Computed values

formula; space group; case; theory; remark; spin-up minus spin-down electron count in the atom's Voronoi cell [electrons]
HfO2; Pca2_1, orthorhombic; Mg-Si pair (Mg_Hf–Si_Hf), charge -3, spin 1/2, about C1 symmetry, nucleus: O with 1 Si at 1.70 Å and 2 Hf at 2.08 to 2.23 Å, 1.7 Å from the atom with the most spin; r2SCAN on HSE06 geometries; the electron may be partly the host's own; 0.041
4H-CSi; P6_3mc, hexagonal; C-Cl pair (C_Si–Cl_C), 4H polytype, charge +2, spin 1/2, on the hexagonal site of Si and the quasi-cubic site of C, about Cs symmetry, nucleus: Si with 4 C at 1.87 to 1.91 Å, 2.61 Å from the atom with the most spin, mean of 2 alike; DD-PBE0 on HSE06 geometries; -; 0.038